Compound	Symmetry	Functional	Fermi velocity (RMS average) [10⁵ m/s]	Unscreened plasma frequency along a [eV]	ωp,b [eV]	Plasma frequency along the c axis [eV]
MoSn2	P6222	r²SCAN	3.40	2.78	2.78	1.57